DFT results

r2SCAN with HSE06 band edges run on orthorhombic magnesium silicon nitride (space group Pna21), N antisite on the Si site (N_Si) finished: unpaired-electron count n_unp at a net charge of +1 = 0.00, unpaired-electron count n_unp at a net charge of 0 = 1, unpaired-electron count n_unp at a net charge of -1 = 0.00, unpaired-electron count n_unp at a net charge of -2 = 1, unpaired-electron count n_unp at a net charge of -3 = 0.00
r2SCAN+rVV10 with HSE06 band edges run on layered monoclinic germanium(IV) sulfide, P on the S site (P_S), 4e (0.07, 0.17, 0.6) finished: zero-phonon line for hole capture in charge state -1 = 1.94 eV, relaxation energy E_rel (hole capture, initial charge -1) = 0.35 eV, average phonon energy for hole capture in charge state -1 = 37 meV, lower-bound Huang-Rhys factor for capture of a hole by the defect with charge -1 = 9.6, classical hole capture barrier from the configuration coordinate diagram (initial charge -1) = 1.80 eV, PL peak position for radiative hole capture by the -1 charge state = 1.59 eV
r2SCAN with HSE06 band edges run on chalcopyrite BeSnAs2 (space group I-42d), Be vacancy, in the growth that favours it most finished: energy of formation for net charge +3 with the electron chemical potential at the VBM = 2.58 eV, energy of formation for net charge +2 with the electron chemical potential at the VBM = 1.73 eV, energy of formation for net charge +1 with the electron chemical potential at the VBM = 1.76 eV, energy of formation for net charge 0 with the electron chemical potential at the VBM = 1.84 eV, energy of formation for net charge -1 with the electron chemical potential at the VBM = 2.16 eV, energy of formation for net charge -2 with the electron chemical potential at the VBM = 2.73 eV
r2SCAN+U run on (101) FeSnF6 surface (space group P-1), top layer F, then 2 F finished: atom-projected moment m of the Fe atoms closest to the surface = 3.42 Bohr magnetons
r²SCAN run on MgP2O6 (space group C2/c), neutral Mg vacancy, site 4c at 0.25 0.25 0, Mg-rich finished: ΔEf without atomic relaxation = 12.16 eV, ΔM_tot = 2 Bohr magnetons
r²SCAN run on (001) SrCr2As2 surface (space group I4/mmm), top layer half a plane of Sr, then As finished: direction-averaged surface stress (tensile positive) = 0.6 N/m
PBE0 run on zincite (zinc(II) oxide), Zn vacancy neighboring the O vacancy (V_Zn–V_O) (remark: at or just beyond a band edge in HSE06) finished: (0/−2) level relative to the valence band maximum = 2.97 eV, (0/−2) level's depth below the conduction band minimum = 0.24 eV
HSE06 run on Al0.25Pd0.75F3 (space group R-3c), random alloy finished: calculated electronic band gap = 1.21 eV
r2SCAN with HSE06 band edges run on SrLa2O4 (space group Fd-3m), Cr on the La site (Cr_La) finished: ZPL (e⁻ capture at q = +1) = 2.92 eV, relaxation energy E_rel (electron capture, initial charge +1) = 1.88 eV, average phonon energy for electron capture in charge state +1 = 48 meV, configuration-coordinate crossing-point barrier for electron capture by the +1 charge state = 0.15 eV, peak photon energy emitted if electron capture by the +1 charge state is radiative = 1.04 eV, emission linewidth at 300 K for electron capture by the +1 charge state = 0.83 eV
r²SCAN run on (111) Sc6Mg2N surface (space group Fm-3m), top layer Sc3Mg, then N finished: specific surface energy = 1.28 J/m²
DD-RSH-CAM run on Al2CS (space group I-42d), Mg on the Al site (Mg_Al) finished: (0/−1) level relative to the valence band maximum = 1.22 eV, (0/−1) level's depth below the conduction band minimum = 1.69 eV
r²SCAN run on (100) Ba4Nb14O23 surface (space group Cmmm), top layer Ba2Nb3O8, then Nb8O7 finished: specific surface energy = 0.94 J/m²
r2SCAN with HSE06 band edges run on Cu6As4S9 (space group P1), interstitial Cu finished: (+1/−1) level relative to the valence band maximum = 0.52 eV, (+1/−1) level's depth below the conduction band minimum = 0.59 eV
r²SCAN run on FeB-type HfSi (space group Pnma), dilute Cu solute (remark: it replaces Si; with a chemical potential of -0.93 eV for the replaced atom) finished: E_sol relative to the pure solute element = -0.11 eV
r2SCAN with HSE06 band edges run on Bi3TaO7 (space group P-1), H interstitial (H_i), in the growth limit that most favours this defect (remark: further charges may be stable) finished: formation energy with the Fermi level at midgap = 0.50 eV
HSE06 run on (001) Rb2CrF5 surface (space group Pnma), top layer Rb, then F, from the bulk band edges finished: CBM depth below vacuum = 0.32 eV
HSE06 run on monoclinic hafnia (space group P21/c), Nb on the Hf site neighboring N on the O site (Nb_Hf–N_O) (remark: the host may rearrange around N_O–Nb_Hf(+4)) finished: (+5/+4) level relative to the valence band maximum = 0.90 eV, (+5/+4) level's depth below the conduction band minimum = 4.79 eV, (+4/+3) level relative to the valence band maximum = 1.22 eV, (+4/+3) level's depth below the conduction band minimum = 4.46 eV
r²SCAN run on (100) Y2PdGa surface (space group P21/m), top layer Ga, then Y finished: workfunction = 3.76 eV
r2SCAN with HSE06 band edges run on CaBi2O4 (space group C2/c), Ni on the Ca site (Ni_Ca), Wyckoff position 8f (0.21, 0.21, 0.34), at the chemical potential limit most favorable to the defect finished: energy of formation for net charge +2 with the electron chemical potential at the VBM = -1.16 eV, energy of formation for net charge +1 with the electron chemical potential at the VBM = -0.64 eV, energy of formation for net charge 0 with the electron chemical potential at the VBM = 0.67 eV, energy of formation for net charge -1 with the electron chemical potential at the VBM = 4.45 eV, energy of formation for net charge -2 with the electron chemical potential at the VBM = 8.62 eV
r2SCAN with HSE06 band edges run on Ta2O5 (space group Cm), interstitial H, in the growth that favours it most (remark: further charges may be stable) finished: formation energy with the Fermi level at midgap = -0.15 eV
r²SCAN run on LaCo4Zn (space group P-6m2) finished: magnetic moment per atom = 0.90 μ_B/atom
DD-RSH-CAM run on Cu2MgSiSe4 (space group Pmn21), Al on the Mg site (Al_Mg) finished: (+1/0) level relative to the valence band maximum = 2.39 eV, (+1/0) level's depth below the conduction band minimum = 0.52 eV, (0/−1) level relative to the valence band maximum = 2.79 eV, (0/−1) level's depth below the conduction band minimum = 0.12 eV
r2SCAN with HSE06 band edges run on SrO3 (space group Aea2), Sr vacancy (V_Sr), chemical potentials set by the host's decomposition products (remark: further charges may be stable) finished: energy of formation for net charge +1 with the electron chemical potential at the VBM = 1.52 eV, energy of formation for net charge 0 with the electron chemical potential at the VBM = 2.24 eV, energy of formation for net charge -2 with the electron chemical potential at the VBM = 4.80 eV
r²SCAN run on B1 magnesia, N on the O site (N_O) finished: metastable (+3/+2) level relative to the valence band maximum = -0.57 eV, metastable (+2/+1) level relative to the valence band maximum = -1.01 eV
r2SCAN with HSE06 band edges run on Mg6TiO8 (space group Fm-3m), native Ti interstitial (Ti_i), in the growth limit that most favours this defect finished: formation energy with the Fermi level at midgap = -4.21 eV
HSE06 run on H5As3O10 (space group P-1), (010) surface, ending in H over O and H, from the bulk band edges finished: valence band maximum below the vacuum level = 8.56 eV
r2SCAN+rVV10 with HSE06 band edges run on aluminium selenide (Al2Se3) (space group Cc), Be on the Al site (Be_Al), 4a site at (0, 0.08, 0) (remark: further charges may be stable) finished: ZPL (e⁻ capture at q = 0) = 2.09 eV, relaxation energy E_rel (electron capture, initial charge 0) = 0.34 eV, average phonon energy for electron capture in charge state 0 = 44 meV, Huang–Rhys factor (lower bound) for electron capture in the 0 charge state = 7.7, configuration-coordinate crossing-point barrier for electron capture by the 0 charge state = 2.24 eV, peak photon energy emitted if electron capture by the 0 charge state is radiative = 1.75 eV
r2SCAN+U run on SrNiP2O7 (space group P21/c), neutral Sr vacancy (V_Sr), Sr-rich limit finished: defect formation enthalpy ΔHf = 11.85 eV
r2SCAN with HSE06 band edges run on Sr2CaBN3 (space group P4/mmm), N on B's site, in the growth that favours it most (remark: further charges may be stable) finished: energy of formation for net charge 0 with the electron chemical potential at the VBM = 1.79 eV, energy of formation for net charge -1 with the electron chemical potential at the VBM = 3.18 eV, energy of formation for net charge -2 with the electron chemical potential at the VBM = 4.89 eV
HSE06 run on Hf2Ru3Sb2 (space group R3m), (01-12) surface, ending in half a plane of Ru over 2 Sb, from the bulk band edges finished: CBM depth below vacuum = 3.43 eV
r²SCAN run on zinc-blende SiGe (space group F-43m), Ge vacancy neighboring As on the Si site (V_Ge–As_Si), ordered alloy (remark: As_Si–v_Ge(-1) can rearrange into a lower defect; v_Ge(-2) can rearrange into a lower defect) finished: pairing energy (As_Si^{+1} + V_Ge^{-2} → (As_Si-V_Ge)^{-1}, isolated defects minus complex) = 1.68 eV
r²SCAN run on strontium monofluorophosphate (SrPO3F) (space group P21/c), (102) facet, top layer F (out of SrPO2F), then SrPO2 (out of SrPO2F) and O finished: position of filled surface states above the valence band edge = 0.23 eV, surface LUMO depth below the bulk conduction band minimum = 0.33 eV, direction-averaged surface stress (tensile positive) = 0.3 N/m